Crystal  Symmetry  System  Functional  Result
CdHg4Se2Te3  I-4m2  -  SevenNet-l3i5 (machine-learned potential)  Hill shear modulus 11.90 GPa; Hill-averaged Young's modulus 32.28 GPa; elastic constant C11 59.07 GPa; elastic constant C12 21.74 GPa; elastic constant C13 32.62 GPa; elastic constant C33 44.65 GPa
LiH3NCl  P21  -  MACE-MPA-0+D3(BJ) (machine-learned potential)  Hill shear modulus 7.03 GPa; Hill-averaged Young's modulus 18.87 GPa; Poisson's ratio ν_H in the Hill approximation 0.342; polycrystalline P-wave velocity 4.578 km s⁻¹; polycrystalline shear wave velocity 2.245 km s⁻¹; Θ_D (elastic) 329.8 K
Hg₃ZnTe₄  #160  -  DFT (LDA)  Hill shear modulus 16.46 GPa; Hill-averaged Young's modulus 44.85 GPa; elastic constant C11 78.40 GPa; elastic constant C12 42.86 GPa; elastic constant C13 39.68 GPa; elastic constant C33 86.49 GPa
HfPtO₄  #65  -  SevenNet-l3i5 (machine-learned potential)  Hill shear modulus 85.36 GPa; Hill-averaged Young's modulus 227.8 GPa; Poisson's ratio ν_H in the Hill approximation 0.334; polycrystalline P-wave velocity 5.846 km s⁻¹; polycrystalline shear wave velocity 2.917 km s⁻¹; Θ_D (elastic) 424.8 K
NiAl₂S₄  #12  -  DFT (PBEsol)  Hill shear modulus 43.83 GPa; Hill-averaged Young's modulus 113.3 GPa; maximum atom-resolved spin moment 1.028 Bohr magnetons; Poisson's ratio ν_H in the Hill approximation 0.292; polycrystalline P-wave velocity 6.455 km s⁻¹; polycrystalline shear wave velocity 3.496 km s⁻¹
CoMn₂NbO₆  #1  -  hybrid DFT (HSE06)  Hill shear modulus 54.51 GPa; Hill-averaged Young's modulus 146.3 GPa; maximum atom-resolved spin moment 4.349 Bohr magnetons; Poisson's ratio ν_H in the Hill approximation 0.342; polycrystalline P-wave velocity 6.492 km s⁻¹; polycrystalline shear wave velocity 3.184 km s⁻¹
Ag2MgSnSTe3  Cc  -  DFT (PBEsol)  Hill shear modulus 12.89 GPa; Hill-averaged Young's modulus 35.11 GPa; Poisson's ratio ν_H in the Hill approximation 0.362; polycrystalline P-wave velocity 3.331 km s⁻¹; polycrystalline shear wave velocity 1.549 km s⁻¹; Θ_D (elastic) 167.3 K
Co₂Rh₃Pt₂  #12  -  PET-OMat-S (machine-learned potential)  Hill shear modulus 109.1 GPa; Hill-averaged Young's modulus 266.5 GPa; Poisson's ratio ν_H in the Hill approximation 0.222; polycrystalline P-wave velocity 4.646 km s⁻¹; polycrystalline shear wave velocity 2.778 km s⁻¹; Θ_D (elastic) 382.4 K
Ag₇In  #47  -  PET-OMAD-S (machine-learned potential)  Hill shear modulus 34.24 GPa; Hill-averaged Young's modulus 92.65 GPa; Poisson's ratio ν_H in the Hill approximation 0.353; polycrystalline P-wave velocity 3.792 km s⁻¹; polycrystalline shear wave velocity 1.808 km s⁻¹; Θ_D (elastic) 234.3 K
Fe2Rh5Cu  I4/mmm  -  MACE-MPA-0 (machine-learned potential)  Hill shear modulus 98.49 GPa; Hill-averaged Young's modulus 255.7 GPa; frequency of the highest optical mode at Γ in the computed cell 251.7 1/cm; Poisson's ratio ν_H in the Hill approximation 0.298; polycrystalline P-wave velocity 5.732 km s⁻¹; polycrystalline shear wave velocity 3.073 km s⁻¹
Ca₂GeO₄  #139  16 GPa  DFT (r2SCAN)  Hill shear modulus 117.5 GPa; Hill-averaged Young's modulus 300.1 GPa; elastic constant C11 392.6 GPa; elastic constant C12 113.9 GPa; elastic constant C13 148.8 GPa
La₂P  #139  -  MACE-MPA-0 (machine-learned potential)  Hill shear modulus 34.84 GPa; Hill-averaged Young's modulus 88.38 GPa; elastic constant C11 100.0 GPa; elastic constant C12 41.56 GPa; elastic constant C13 42.94 GPa; elastic constant C33 119.3 GPa
Cd2Hg3ZnS6  Cm  -  Stillinger-Weber (force field)  Hill shear modulus 28.55 GPa; Hill-averaged Young's modulus 74.86 GPa; Poisson's ratio ν_H in the Hill approximation 0.311; polycrystalline P-wave velocity 4.089 km s⁻¹; polycrystalline shear wave velocity 2.141 km s⁻¹; Θ_D (elastic) 246.9 K
Ta₅WMo₆  #71  -  SevenNet-l3i5 (machine-learned potential)  Hill shear modulus 57.31 GPa; Hill-averaged Young's modulus 159.1 GPa; Poisson's ratio ν_H in the Hill approximation 0.388; polycrystalline P-wave velocity 4.775 km s⁻¹; polycrystalline shear wave velocity 2.045 km s⁻¹; Θ_D (elastic) 268.6 K
antifluorite K₂O  #225  -  SevenNet-0 (machine-learned potential)  Hill shear modulus 14.56 GPa; Hill-averaged Young's modulus 36.96 GPa; elastic constant C11 72.41 GPa; elastic constant C12 3.81 GPa; elastic constant C44 7.50 GPa; Poisson's ratio ν_H in the Hill approximation 0.269
Sr₄BaS₅  #87  -  PET-MAD-S 1.6 (machine-learned potential)  Hill shear modulus 33.10 GPa; Hill-averaged Young's modulus 81.70 GPa; elastic constant C11 106.6 GPa; elastic constant C12 27.82 GPa; elastic constant C13 19.63 GPa; elastic constant C33 113.7 GPa
CeRuFe  #74  -  PET-OMat-S (machine-learned potential)  Hill shear modulus 20.26 GPa; Hill-averaged Young's modulus 57.29 GPa; Poisson's ratio ν_H in the Hill approximation 0.414; polycrystalline P-wave velocity 3.776 km s⁻¹; polycrystalline shear wave velocity 1.448 km s⁻¹; Θ_D (elastic) 190.1 K
Mg₂ZrSnO₆  #146  -  DFT (PBEsol)  Hill shear modulus 88.08 GPa; Hill-averaged Young's modulus 223.9 GPa; elastic constant C11 291.5 GPa; elastic constant C12 121.4 GPa; elastic constant C13 99.76 GPa
Hf₄CN₂  #1  P1 chemical order, 75% hetero-pairs  MACE-MPA-0 (machine-learned potential)  Hill shear modulus 121.0 GPa; Hill-averaged Young's modulus 310.8 GPa; frequency of the highest optical mode at Γ in the computed cell 586.5 1/cm; ΔE relative to the C2/m configuration -11.56 meV/atom; Poisson's ratio ν_H in the Hill approximation 0.284; polycrystalline P-wave velocity 5.530 km s⁻¹
NbNi₂Ag₃Al₂  #156  -  PET-OMat-S (machine-learned potential)  Hill shear modulus 23.78 GPa; Hill-averaged Young's modulus 66.99 GPa; elastic constant C11 157.8 GPa; elastic constant C12 129.0 GPa; elastic constant C13 80.06 GPa; elastic constant C33 204.7 GPa
Cs₂LiCrH₆  #164  -  MACE-MPA-0 (machine-learned potential)  Hill shear modulus 6.93 GPa; Hill-averaged Young's modulus 18.29 GPa; elastic constant C11 25.03 GPa; elastic constant C12 16.53 GPa; elastic constant C13 2.67 GPa; elastic constant C33 63.01 GPa
Ti₆Ga₂Se  #225  -  SG4  Hill shear modulus 39.95 GPa; Hill-averaged Young's modulus 107.3 GPa; elastic constant C11 159.3 GPa; elastic constant C12 90.66 GPa; elastic constant C44 44.18 GPa
HfTaNb₂O₈  #12  -  PET-OMat-S (machine-learned potential)  Hill shear modulus 83.61 GPa; Hill-averaged Young's modulus 220.9 GPa; Poisson's ratio ν_H in the Hill approximation 0.321; polycrystalline P-wave velocity 6.513 km s⁻¹; polycrystalline shear wave velocity 3.343 km s⁻¹; Θ_D (elastic) 480.9 K
HfAgZn₂  #225  -  PET-OMat-S (machine-learned potential)  Hill shear modulus 38.00 GPa; Hill-averaged Young's modulus 101.8 GPa; elastic constant C11 134.9 GPa; elastic constant C12 90.59 GPa; elastic constant C44 54.51 GPa; Poisson's ratio ν_H in the Hill approximation 0.339
Np₂Te₅  #137  -  PET-OMat-S (machine-learned potential)  Hill shear modulus 25.04 GPa; Hill-averaged Young's modulus 65.41 GPa; elastic constant C11 136.3 GPa; elastic constant C12 18.47 GPa; elastic constant C13 28.40 GPa; elastic constant C33 89.24 GPa
LuRhIn₅  #123  -  MACE-MPA-0 (machine-learned potential)  Hill shear modulus 33.83 GPa; Hill-averaged Young's modulus 87.54 GPa; elastic constant C11 118.1 GPa; elastic constant C12 40.26 GPa; elastic constant C13 52.96 GPa; elastic constant C33 108.1 GPa
Pt₃ZrO  #221  -  MACE-MPA-0 (machine-learned potential)  Hill shear modulus 42.66 GPa; Hill-averaged Young's modulus 120.6 GPa; elastic constant C11 317.6 GPa; elastic constant C12 190.2 GPa; elastic constant C44 32.44 GPa; Poisson's ratio ν_H in the Hill approximation 0.414
V₆GaRh  #200  -  MACE-MPA-0 (machine-learned potential)  Hill shear modulus 65.81 GPa; Hill-averaged Young's modulus 173.7 GPa; elastic constant C11 258.4 GPa; elastic constant C12 111.2 GPa; elastic constant C44 61.08 GPa; Poisson's ratio ν_H in the Hill approximation 0.319
TiSiC₂  #115  -  PET-MAD-S 1.6 (machine-learned potential)  Hill shear modulus 81.89 GPa; Hill-averaged Young's modulus 214.8 GPa; elastic constant C11 359.4 GPa; elastic constant C12 71.15 GPa; elastic constant C13 142.1 GPa; elastic constant C33 276.3 GPa
Rb₂AgCl  #63  fixed Cs₂AgCl cell  SevenNet-0 (machine-learned potential)  Hill shear modulus 5.81 GPa; Hill-averaged Young's modulus 14.22 GPa; Poisson's ratio ν_H in the Hill approximation 0.223; polycrystalline P-wave velocity 2.424 km s⁻¹; polycrystalline shear wave velocity 1.448 km s⁻¹; Θ_D (elastic) 132.2 K
CHN₅O₃  #9  -  r2SCAN+D3(BJ)  Hill shear modulus 9.02 GPa; Hill-averaged Young's modulus 22.05 GPa; Poisson's ratio ν_H in the Hill approximation 0.222
Co5Al3  P3m1  on the lattice of Cu5Al3  EAM (force field)  Hill shear modulus 36.70 GPa; Hill-averaged Young's modulus 97.08 GPa; elastic constant C11 147.6 GPa; elastic constant C12 78.55 GPa; elastic constant C13 59.97 GPa; elastic constant C33 133.6 GPa